HfNb in Pm-3m was studied in r2SCAN, where its formation energy per atom equals 0.15 eV/atom. Within r2SCAN, Ni2ZnAl in Fm-3m is found to have a formation energy per atom of -0.46 eV/atom. Cr2Os6C in P-3m1 was studied in r2SCAN, where its formation energy per atom equals 0.03 eV/atom. NiPt3S4 in P42/m was studied in r2SCAN, where its formation energy per atom equals -0.51 eV/atom. MgS2 in Pnnm was studied in r2SCAN, where its formation energy per atom equals -1.07 eV/atom. Within HSEsol, beta-manganese(II) sulfide is found to have a formation energy per atom of -1.21 eV/atom. Experiment gives it a formation enthalpy of -47.6 kcal/mol (β, sphalerite, 298 K). Within r²SCAN+rVV10, PbSn2Ge2Te3SeS in R3m is found to have a formation energy per atom of -0.28 eV/atom. Within r2SCAN, CoPd3 in P6_3/mmc is found to have a formation energy per atom of 0.02 eV/atom. Pt2VO6 in C2/m was studied in r²SCAN+U, where its formation energy per atom equals -1.29 eV/atom. Within r2SCAN, BiNiO3 (bismuth nickelate) in P2_1/c is found to have a formation energy per atom of -1.08 eV/atom. Within r2SCAN, Cs3Bi2V3O12 in C2/c is found to have a formation energy per atom of -2.25 eV/atom. Ca6Al4Sb7As in Pm was studied in r2SCAN, where its formation energy per atom equals -0.89 eV/atom.